Simulation summary

## 1T-HfSe2 (space group P-3m1)
optB88-vdW results
energy of formation: -1.37 eV per atom